formula; symmetry; method; remark; result
OsHBr6; C2/m; r2SCAN+SOC; -; net magnetic moment 0.0 μB/atom
FeRuTiGe; F-43m, cubic; TASK; -; hole mass (harmonic mean over directions) 0.209 m_e
Sc3Sb; Pm-3n; PET-MAD-S 1.6 (machine-learned potential); -; bulk modulus 65 GPa
La2CuSiAl6; P4mm, tetragonal; LAK; doubtful; density of states within about 0.2 eV of the Fermi level 0.455 states/eV per atom